First-principles data

With linear response in PBEsol, we obtain for TiMn2 Laves phase an electron-phonon coupling λ of 0.90. Calculations on Ti3Nb2Mn6Al (space group P-3m1) with linear response in PBEsol yield an electron-phonon coupling λ of 0.66. Calculations on Ba2Fe3CdAs4 (space group P4/nmm) with linear response in PBEsol yield an electron-phonon coupling λ of 0.15. Calculations on cubic C1 N3 Ti4 (space group Pm-3m, #221) with linear response in PBEsol yield an electron-phonon coupling λ of 0.52. With linear response in PBEsol, we obtain for hexagonal Cd2 Ti1 (space group P6/mmm, #191) an electron-phonon coupling λ of 0.41. With linear response in PBEsol, we obtain for Ti3P-type Nb3Si an electron-phonon coupling λ of 0.40. Calculations on Ti2Mn3Al (space group P63/mmc) with linear response in PBEsol yield an electron-phonon coupling λ of 0.38.